According to r²SCAN+SOC, AuNi2Sn4 in No. 166 (remark: not checked against measurements) has a ħ²ω_p² (Drude, E ∥ a) of 40.6 eV² and a cc component of the squared intraband plasma frequency, (ħω_p,cc)² of 16.5 eV².